* ordered Mg$_{0.25}$Zn$_{0.75}$Se [P$\bar{4}$3m, cubic], yttrium atom occupying a magnesium lattice site (Y$_\text{Mg}$), ordered alloy, under the most favorable growth conditions for the defect, Δμ_Y = -2.95 eV and Δμ_Mg = -1.24 eV relative to the elemental phases: r2SCAN with HSE06 band edges (remark: not checked against measurements) formation energy in the +1 charge state with the Fermi level at the valence band maximum -0.49 eV, formation energy in the -1 charge state with the Fermi level at the valence band maximum 5.22 eV, midgap formation energy 0.83 eV
* product adduct in the gas-phase ligand-exchange reaction of Hf(CH$_{3}$O)$_{4}$ with GeH$_{4}$ to give HfH(CH$_{3}$O)$_{3}$ and GeH$_{3}$OCH$_{3}$, calculated as a singlet: ωB97X-D3(BJ) S − S(separated reactants) at 298 K and 1 bar -144.1 J/(mol K), total Hirshfeld charge of the reactant 1 fragment -0.04 e
* a-InZnO (In:Zn = 1:3), Zn atom (bonded to 4 O; 3.20 Å from the defect) at an O vacancy (charge 0; the missing O was bonded to 2 In and 1 Zn; nearest metals Zn at 1.2 Å, In at 1.9 Å, In at 2.1 Å, Zn at 3.2 Å and Zn at 3.4 Å): HSE06 on r2SCAN geometries (remark: such values missed their lab check; a learned potential made the glass) C_Q (e²qQ/h) of ⁶⁷Zn -26.7 MHz
* N3≡Ga• dangling bond near the SiO$_{2}$/GaN polar-face interfaces, 0.7 Å into the GaN from interface 1, the Ga face, (0001), of GaN against SiO2, total charge 0, reaction: Ga-Cl + H2O → Ga-OH + HCl: RPBE (remark: one path at one site in one model; not checked against measurements) initial-state energy E$_{IS}$ referenced to the isolated neutral passivated dangling bond and H$_{2}$O(g) -0.35 eV, transition-state energy relative to the isolated neutral passivated site and gas-phase H$_{2}$O 1.62 eV, energy of the reaction end point, taking the isolated charge-neutral passivated site plus H$_{2}$O(g) as zero 1.30 eV
* the gas-phase protolysis Ir(hfac)(CO)2 + N2H4 → Ir(NH2NH)(CO)2 + Hhfac, Hhfac: hexafluoroacetylacetone (enol), hfac: hexafluoroacetylacetonate: r2SCAN-D4//ωB97X-D3(BJ) (remark: the same calculation in ωB97M-V missed its lab check on activation energies) relative enthalpy ΔH of the singlet TS in step 2 of 2 at 298 K (separated reactants as zero) 14.1 kJ mol⁻¹
* W(CO)$_{6}$ adsorbed on a bare GaN(10$\bar{1}$0) slab, coverage 1.01 per nm², reacted: split into WC6O5 (on Ga and N) and O (on Ga), 1 C-O bond opened: r2SCAN+rVV10 (remark: not checked against measurements; other products may be lower) reactive adsorption energy from the gas (negative if exothermic) -4.16 eV
* Cu monomer on Al(111) with a quarter of the first-layer atoms replaced by Ir: DFT (PBEsol) (remark: the same calculation in r2SCAN+rVV10 missed its lab check on metal adatoms; a lower site may have been missed; the adatom is metastable, as it's lower once it enters or rearranges the surface; the adatom is partly embedded, or the surface buckles under it; probably depends on the cell's size; the added element's arrangement is assumed) adatom adsorption energy, E$_{ads}$ = E(slab+atom) − E(slab) − E(atom) -4.983 eV
* cubic Y$_{2}$O$_{3}$ [Ia$\bar{3}$, cubic], tin atom occupying an yttrium lattice site (Sn$_\text{Y}$), Y site type: 6 × O at mean 2.28 Å, spin polarization 0 μB at q = +1 and 1 μB at q = 0: r2SCAN meta-GGA (remark: one charge is never the lowest (negative U); from an extrapolated curve; such barriers missed their lab check, and real ones can be far lower) classical e⁻ capture barrier (CCD curve crossing, q$_{initial}$ = +1) 0.00 eV, non-radiative electron-capture barrier by Marcus theory, starting from charge state +1 0.01 eV
* F⁻-induced Ge–O bond scission in the GeO$_{2}$ model cluster Ge(OGeH$_{3}$)$_{2}$(OH)-OGeH$_{3}$ in water, 1 M etchant, 3 more waters treated explicitly, associative channel: ωB97M-V/SMD//B3LYP-D4 (remark: this method missed its lab check) ΔG(separated reactants → reactant complex) at 25 °C 24.5 kJ mol⁻¹, ΔG of TS1 for Ge-F bond formation at 25 °C with respect to the separate reactants 32.1 kJ mol⁻¹, relative free energy ΔG of the adduct IM1 at 25 °C (separated reactants taken as zero) 18.0 kJ mol⁻¹, ΔG‡ of TS2 (2 H transfers) measured from the separated reactants at 25 °C 72.4 kJ mol⁻¹, G$_{rel}$ of intermediate 2 (adduct, 25 °C, reference: reactants at infinite separation) 72.4 kJ mol⁻¹, Gibbs free energy change for forming the third intermediate (adduct) from the isolated reactants at 25 °C 73.0 kJ mol⁻¹
* the reaction PtF2* + H* → PtF* + HF* on Pt(111): RPBE//rev-vdW-DF2 (remark: this method puts whole depositions too far uphill) reaction energy E$_{rxn}$, non-interacting separate adsorbates -0.98 eV
* Ni$_{2}$Si [Pnma, orthorhombic], free-standing (100) slab, 0.74 nm thick,, 18-layer slab, Ni-terminated on both sides, outermost Ni–Ni interlayer spacing 0.63 Å before relaxation, transport along [010] at 300 K: RPBE on rescaled r2SCAN geometries (remark: not checked against measurements) width-normalized ballistic conductance 7.35 G₀/nm, area-normalized ballistic conductance 0.755 ×10¹⁵ S/m², ballistic conductance per area normalized to the bulk value 1.17, σ/σ$_{bulk}$ (same constant τ) 1.05
* intergranular diffusion of carbon along the Σ3(111)[1$\bar{1}$0] symmetrical tilt boundary of bcc tantalum: RPBE (remark: the same calculation in r2SCAN missed its lab check) energy penalty for substitutional occupancy by C relative to its most stable state there 0.48 eV, excess energy of C on an interstitial site over the most favorable C configuration there 0.00 eV
* Sc–O bond cleavage in ScCl$_{2}$(H$_{2}$O)-OSc(OH)$_{2}$(H$_{2}$O) (a cluster model of Sc$_{2}$O$_{3}$) by HF$_{2}$⁻ in aqueous solution, with 3 extra explicit water molecules and 1 M etchant, route where the new group first attaches to the metal: LC-ωPBE-D3(BJ)/SMD//B3LYP-D4 (remark: this method missed its lab check; the metal has fewer neighbors than in many solids, so may react far more easily than its film; the metal may hold too few waters; ωB97M-V's barriers on metals are below measured ones; forms with a further bridge, which can be much lower, were left out) Gibbs free energy barrier at 25 °C (largest rise from the reactants or any preceding minimum) 50.4 kJ mol⁻¹, log10 of the Eyring rate constant per bond (s⁻¹) at 25 °C and 1 M etchant 4.0
* rutile GeO$_{2}$ (P42/mnm) with a 2.08% Cl fraction on the O sublattice (1.5×10²¹ cm⁻³), neutral dopants on a regular lattice, r2SCAN cell of the dopant-free crystal, SOC off: r2SCAN meta-GGA (remark: not checked against measurements) number of conduction-band electrons per donor 1
* α-cristobalite SiO$_{2}$(101) surface with 4.9 single silanols/nm², etch step (*O)SiF(CH3)2 + H2O(g) → *OH + SiF(CH3)2(OH)(g) (H2O breaking the last Si-O back bond), supercell cross-section 1.63 nm²: r2SCAN+rVV10 ΔE$_{ZPE}$, adsorbed reactant to TS -0.03 eV, ΔE$_{ZPE}$ of the transition state vs. separated reactants 0.06 eV, zero-point energy correction to the adsorption energy prior to reaction 0.09 eV, zero-point energy correction to the reaction energy from separated reactants to separated products 0.03 eV
* hydroxylated hexagonal La2O3(0001), with 10.0 OH per nm², reaction OH* + N2H4 → NHNH2* + H2O (surface group's replacement), 1.20 nm² cell: transition-state theory on r2SCAN+rVV10 (remark: not checked against measurements; the barrier may be largely the molecule's release from another site; the products lie above the transition state; the saddle may be that of another motion) log10(rate/s⁻¹) per free site from the gas at 1 Torr, 100 °C -2.8, log10(rate/s⁻¹) per free site from the gas at 1 Torr, 200 °C -2.0, log10(rate/s⁻¹) per free site from the gas at 1 Torr, 300 °C -1.5, log10(rate/s⁻¹) per free site from the gas at 1 Torr, 400 °C -1.1, log10 of the surface reaction rate constant in s⁻¹, starting from the adsorbed state, at 100 °C -2.1, log10 of the surface reaction rate constant in s⁻¹, starting from the adsorbed state, at 200 °C 0.9
* InGaZnO$_{4}$ in a low-density amorphous state at 4.75 g/cm³, O atom (neighbours Zn at 1.89 Å (which has 4 O), In at 2.06 Å (5 O), In at 2.10 Å (5 O)), pristine structure from quench run 5, 1 eV line broadening, absolute energy scale set by the measured peak of ZnO: LAK with a full core hole on r2SCAN geometries (remark: such values missed their lab check; a learned potential made the glass) oxygen K-edge photoabsorption onset (defined by σ reaching 0.25 Mb) 531.32 eV, intensity-weighted mean energy of the O K-edge absorption (528–548 eV) 538.14 eV, 1st peak energy in O K-XANES (of 4 peaks) 533.3 eV, O K-edge NEXAFS peak energy (2nd peak out of 4) 536.2 eV, O K-edge absorption peak energy (3rd of 4 peaks) 538.5 eV, E$_{peak}$ (O K-edge XAS, peak 4 of 4) 542.8 eV
* S-doped cubic BN (F-43m) with 3.12% of the N sites substituted (2.7×10²¹ cm⁻³), neutral dopants on a regular lattice, r2SCAN cell of the dopant-free crystal, SOC off: TASK on r2SCAN geometries (remark: not checked against measurements) Ω$_{cell}$ × rms electron–dopant matrix element M$_{kk}$′ for k and k′ 1.74 Å⁻¹ apart at 0.00 eV from the band edge 9 eV Å³
* gas-phase reaction Hf(OH)$_{3}$F + H$_{2}$O → Hf(OH)$_{4}$ + HF: ωB97X-D3(BJ) entropy of activation at 298 K with respect to the free reactants (singlet channel, 1 bar standard state) -138.4 J/(mol K), change in zero-point energy on going from the free reactants to the singlet transition state 0.2 kJ mol⁻¹
* gaseous Mn(C9H9S)(CO)3, from the crystalline phase in P21/m with Z$_{prim}$ = 2: rev-vdW-DF2 dipole moment μ 4.79 D, harmonic wavenumber of the lowest-frequency vibrational mode 28 1/cm, mean Mn-C bond length 2.030 Å
* reaction Ni(iPr-amd)2* → Ni(iPr-amd)* + iPr-amd* on Al/Ni-terminated NiAl(110), iPr-amd: N,N'-diisopropylacetamidinate: optB88-vdW//rev-vdW-DF2 (remark: the same calculation in rev-vdW-DF2 missed its lab check) activation barrier relative to the adsorbed reactant 0.19 eV, E$_{TS}$ relative to the gas-phase reactant -2.18 eV
* RuSi [Pm-3m], interstitial Ga: RPBE on r2SCAN geometries (remark: not checked against measurements; it pushes an atom of Si off its site) dissolution energy of Ga, referenced to bulk Ga 6.15 eV
* ordered Hf$_{0.5}$Zr$_{0.5}$O$_{2}$ [Pc, monoclinic], antimony atom occupying a hafnium lattice site (Sb$_\text{Hf}$), spin state with total moment 0 μB for defect charge +1 and 1 μB for defect charge 0: HISS (remark: one charge is never the lowest (negative U); such values missed their lab check) lattice relaxation energy in charge state +1, starting from the relaxed structure of charge state 0 1.75 eV, S$_{HR}$ in charge state +1, from the geometry of charge state 0 38, ħΩ (charge +1, +1/0 configuration coordinate) 42 meV, lattice relaxation energy in charge state 0, starting from the relaxed structure of charge state +1 1.76 eV, S$_{HR}$ in charge state 0, from the geometry of charge state +1 45, ħΩ (charge 0, +1/0 configuration coordinate) 36 meV
* product complex of V(N(CH$_{3}$)$_{2}$)4 + HCOOH → V(N(CH$_{3}$)$_{2}$)3(HCOO) + HN(CH$_{3}$)$_{2}$ (gas-phase protolysis), multiplicity = 2: r2SCAN-D4//ωB97X-D3(BJ) (remark: not checked against measurements) H − H(separated reactants) at 298 K -103.2 kJ mol⁻¹
* reaction Rh(hfac)(a) → Rh(a) + hfac(a) on Rh(100), hfac: hexafluoroacetylacetonate: rev-vdW-DF2 stretched Rh-O bond length in the TS geometry (bond breaking) 2.92 Å, abs(ν$_{imag}$) at the TS, rigid slab 29 1/cm, net Bader charge on the adsorbate in the activated complex -1.09 e, zero-point energy correction to the forward activation energy -0.01 eV
* ZrSi$_{2}$ [Cmcm, orthorhombic], V_Zr–B complex, B surrounded by 3 Si and 1 Zr, with matrix Si pushed off the lattice sites: r2SCAN meta-GGA B vibrational energy ħω (lowest of three modes, frozen host lattice) 44 meV, ħω_2 of B in the frozen host (ω$_{1}$ ≤ ω$_{2}$ ≤ ω$_{3}$) 54 meV, vibrational quantum hν of B in a rigid host (stiffest of three modes) 76 meV
* hydroxylated β-Ga$_{2}$O$_{3}$(010) surface with 5.8 terminal and 5.8 bridging OH groups per nm², C atom (in CH3Ga; bonded to 3 H and Ga) of the adsorbed product of the step O-H* + O-GaMe2* → (O)2GaMe* + CH4 (earlier: GaMe3 binds at O-H and loses Me as CH4), 0.73 nm⁻² coverage: r2SCAN ΔSCF on r2SCAN+rVV10 geometries (remark: its lab check passed, but had no case like this; the product may have lower forms) binding energy E$_{b}$ of the carbon 1s level with respect to the vacuum level of the surface without adsorbates (calibrated to one measured line) 288.51 eV
* elementary step MoO$_{2}$I$_{2}$* → MoO$_{2}$I* + I* on CO-covered Mo(321) with 7.2 preadsorbed CO per nm², cell cross-section 1.11 nm^2: harmonic transition-state theory on RPBE//rev-vdW-DF2 (remark: the layer rearranges into a higher form than its reference, and a lower one may exist; it may split as it lands; the saddle has no imaginary mode on a rigid slab; the surface itself rearranges; may be too fast, as any rise to the separated fragments isn't counted) log10 k$_{fwd}$ (s⁻¹) at 200 °C 10.8, log10 k$_{fwd}$ (s⁻¹) at 300 °C 11.0, log10 k$_{fwd}$ (s⁻¹) at 400 °C 11.2
* a-GaZnO (Ga:Zn = 1:1), O atom (bonded to 2 Ga and 1 Zn; 3.39 Å from the defect) at an O vacancy (charge +2; the missing O was bonded to 2 Ga and 1 Zn; nearest metals Ga at 2.7 Å, Ga at 3.2 Å, Ga at 3.3 Å, Zn at 3.4 Å and Ga at 3.5 Å): HSE06 on r2SCAN geometries (remark: such values missed their lab check; a learned potential made the glass; includes a lasting rearrangement of the glass) ¹⁷O quadrupolar coupling constant C_Q 5.23 MHz
* uncovered InP(110), band of the rock of CH3 bonded to Si (the 2nd highest in wavenumber of 4 such; 2 modes per cell) at the reacting site after the step SiMe3(NMe2) → SiMe3* + NMe2*, supercell cross-section 1.5 nm²: DFT (PBEsol) (remark: not checked against measurements; the product may have lower forms) absolute IR intensity A per cell (E-field perpendicular to the surface) 44 km/mol
* tetragonal P42/nmc phase of HfO$_{2}$ with 1.56% of the O sublattice left vacant without charge compensation, pseudomorphic to the polar phase's (001) plane biaxially strained by 0%, adopting its own minimum-energy orientation, Hf$_{32}$O$_{63}$ cell: HSE06 on r2SCAN+rVV10 geometries (remark: not checked against measurements) highest occupied electronic level measured from that of the polar Pca2_1 film, with energies lined up at the anions 0.13 eV, ΔE$_{C}$ relative to the polar Pca21 film (aligned at the anions) 0.03 eV
* a-InGaZnO (In:Ga:Zn = 1:3:6), Zn atom (bonded to 4 O at 1.91 to 2.10 Å), quenched, defect-free, sample ID 7: LAK on r2SCAN geometries (remark: such values missed their lab check; a learned potential made the glass) C_Q (e²qQ/h) of ⁶⁷Zn 25.6 MHz